Q: What does PBEsol give for randomly placed Cu atoms on Mo sites in Mo (Im-3m) (3.0 per 100 lattice sites)?
A: The typical Cu–Cu nearest-neighbor distance is 5.31 Å, the typical dNN(Cu→Mo) is 2.70 Å and the typical Mo–Mo nearest-neighbor distance is 2.68 Å.